DFT results

[DFT-HSE06] La3Sb (Pm-3m): calculated VBM–CBM gap = 0.00 eV
[WC] GaAlS2Se (Cm), (0 1 0) surface, 5.6 Å thick (remark: doubtful: the cells may differ in a second way, such as a distortion that only some of them made, so their differences needn't come from the stated change): VBM depth below vacuum = 6.06 eV